DFT results

Mn2SnS4 (space group Cmmm, orthorhombic), +2.25% shear, axes [010] and [100] | HSE06 | calculated minimum direct band gap 2.075 eV | largest single-site spin moment (m_max) 4.549 Bohr magnetons | E_strained − E_unstrained 1.190 meV per atom | shear stress τ 0.829 GPa